{"compound": "LuIn3", "space_group": "Pm-3m", "method": "WC", "remark": "doubtful", "electronic density of states near the Fermi level (within about 0.2 eV) [states/eV per atom]": 0.412, "mean magnitude of the group velocity on the Fermi surface [10⁵ m/s]": 8.057}
{"compound": "Nb4CN2", "space_group": "I4/mmm", "method": "DFT-PBEsol", "electronic density of states near the Fermi level (within about 0.2 eV) [states/eV per atom]": 0.471}
{"compound": "InB3N2P2", "space_group": "P3m1", "method": "DFT (LDA)", "electronic density of states near the Fermi level (within about 0.2 eV) [states/eV per atom]": 0.087}
{"compound": "NiFeP2Br2", "space_group": "Pm", "method": "vdW-DF-C09", "electronic density of states near the Fermi level (within about 0.2 eV) [states/eV per atom]": 0.520}